First-principles data

According to r2SCAN, the neutral germanium vacancy in Zn3Y2Ge (Fmmm, orthorhombic) (36-atom supercell) has a density of states within about 0.4 eV of the Fermi energy of 0.533 states/eV per atom.